isolated neutral Te–Xe atom pair, lowest electronic state found, spin-unrestricted; scalar-relativistic PBE0 (remark: unlike r2SCAN's); net unpaired electron count at an internuclear distance of 0.6 Å 2; net unpaired electron count at an internuclear distance of 0.9 Å 2
fcc Ir(111) roughened by a two-layer-high mound of about one monolayer of its own atoms, 102 Å² surface cell; r2SCAN + Boltzmann transport (remark: this method missed its lab check); diffuse scattering fraction 1 - p (0 for specular scattering) 0.904; resistivity increase due to surface scattering times film thickness, per surface, for thick films 5.30 μΩ cm nm
an extra La atom in hydrogenated amorphous silicon carbonitride (SiCN:H) with 39% H, mean over cells' lowest sites; r2SCAN+rVV10 on r2SCAN geometries (remark: not checked against measurements; the glass is a bond-switching model); trap level Et − Ev (3+/+) 0.48 eV; trap level Et − Ev (+/0) 2.61 eV
amorphous GaZnO_x (Ga/Zn = 1/1), O atom (bonded to 3 Ga and 1 Zn at 1.87 to 2.27 Å), defect-free, quenched sample 1; HSE06 on r2SCAN geometries (remark: such values missed their lab check; a learned potential made the glass); ¹⁷O quadrupolar coupling constant C_Q -1.70 MHz
single ruthenium solute atom on a substitutional site 4.4 Å below the (110) surface of molybdenum; rev-vdW-DF2 (remark: this method missed its lab check on pure metals); substitution energy E_sub (Ru on the Mo site, elemental solid reference states) 0.61 eV
a free-standing (001) film of 5 cation layers cut from anatase (I41/amd) TiO2, bare; one-shot HSE06 on r2SCAN+rVV10 orbitals and geometries (remark: not checked against measurements; one-shot gaps come out too wide in this compound; the k-mesh can miss a band edge); depth of the conduction band minimum below the vacuum level, averaged over both faces 3.71 eV; calculated band gap Eg (counting any surface states) 3.76 eV
wurtzite AlN with Gd on 33.3% of the cation sites, (0001) film at +2% biaxial strain, one quasi-random Al32Gd16N48 cell; r2SCAN+rVV10; ρ 5.402 g/cm^3; effective polar phonon frequency (⊥ c) 504 1/cm; effective polar phonon frequency for E ∥ c 417 1/cm
amorphous Si3N4 surface with 4.3 NH2 nm⁻² and 4.3 NH nm⁻², reaction N-H* + Hf(MeCp)2Me2 → N-Hf(MeCp)2Me* + CH4 (Hf(MeCp)2Me2 = dimethylbis(methylcyclopentadienyl)hafnium) at a full inhibitor layer of acetic acid (bound by AcOH + NH2* → C2H3O2* + NH3; 4.3 per nm²), less one molecule per cell,, 1.16 nm² cell; optB88-vdW//r2SCAN+rVV10 (remark: not checked against measurements; crowded by its periodic images; its edge-sharing tetrahedra may be unusually reactive; one patch of a glass that a learned potential made; the slab has a lower form); reaction barrier from the adsorbed state 1.90 eV
gas-phase reaction BCl2(NSi2H6) → BCl2 + NSi2H6, NSi2H6: disilylamido; a collision-limit estimate on CCSD(T)//PBE0-D3(BJ) (remark: not checked against measurements); log₁₀ of the upper-bound high-pressure-limit rate coefficient in s⁻¹ at 200 °C -42.4; log₁₀ of the upper-bound high-pressure-limit rate coefficient in s⁻¹ at 300 °C -31.5; log₁₀ of the upper-bound high-pressure-limit rate coefficient in s⁻¹ at 400 °C -23.8
nitrogen incorporated in place of oxygen in an amorphous In-Zn-O network (In-to-Zn ratio of 1 to 1), at an O site originally bonded to Zn at 1.96 Å, In at 2.02 Å, In at 2.14 Å, Fermi level at the conduction band minimum, against ½N2 and ½O2; DD-PBE0 (remark: a learned potential made the glass; not checked against measurements, and a related check on crystals missed; a single hole may be bound too weakly; one site in one model); formation energy in charge state 0 4.57 eV
gas-phase reaction GeCl2(NH2)2 → GeCl(NH2)2 + Cl; PBE0-D3(BJ); interatomic distance from germanium to the chlorine atom of the leaving ligand in the reactant 2.148 angstrom; total WMBO to the leaving ligand 0.83; relaxed stretching force constant of the bond being broken 240 N/m; q_Bader(LG), reactant (LG = leaving group) -0.57 e; electronic dissociation energy with fragments kept at their geometries in the reactant 409 kJ mol⁻¹
SiMe3(NMe2) adsorbed on Si0.5Ge0.5(100)-(2×1), with one H on each dimer atom, coverage 0.82 per nm², intact; ωB97M-V//r2SCAN+rVV10 (remark: not checked against measurements; one random arrangement of the alloy); adsorption energy, defined as E(adsorbate/surface) − E(surface) − E(free adsorbate) -0.54 eV